Computed values

Formula & Space group & System & Theory & Result \\
\hline
Sn3Ge3N8 & R-3m & - & r2SCAN & density ρ 7.06 g/cm³; formation energy ΔE$_{cp}$ relative to the most competing phases 193 meV/atom; energy of cohesion 4.16 eV per atom \\
Nd3GdAl4O12 & Pm & - & r2SCAN & lowest zone-center optical phonon frequency 64 cm^-1 \\
sodium molybdenum oxide NaMoO$_2$ & #166 & - & r2SCAN & cell volume per atom 10.5 Å³/atom \\
Ni$_7$IrAs$_7$TeSe$_8$ & #1 & (01$\bar{1}$) surface, nonmagnetic calculation & r2SCAN & specific surface energy 0.47 J/m^2 \\
SbO(SO$_4$)F & #14 & - & r2SCAN+rVV10 & rigidity modulus 28 GPa; Young's modulus E 71 GPa \\
cadmium zinc beryllium telluride Cd$_2$ZnBeTe$_4$ & #7 & - & PBEsol & cell volume per atom 29.0 Å³/atom \\
Zn$_3$GaS$_4$Cl & #81 & - & r2SCAN+rVV10 & bulk elastic modulus 39 GPa \\
Mg$_2$Nb$_5$Ir$_5$Zn$_3$Sb$_2$ & #44 & (100) surface & r2SCAN & specific surface energy 1.89 J/m^2 \\
iron cobalt silicide FeCoSi & #62 & (013) surface & r2SCAN & specific surface energy 1.83 J/m^2 \\
rubidium gallium germanide RbGa$_6$Ge & #166 & - & r2SCAN+rVV10 & heat of formation -0.09 eV per atom \\
BaCuScS3 & Cmcm & (011) surface & r2SCAN & specific surface energy 0.57 J/m^2 \\
zirconium gallium silicide Zr$_6$Ga$_3$Si & #38 & - & r2SCAN & cell volume per atom 19.6 Å³/atom \\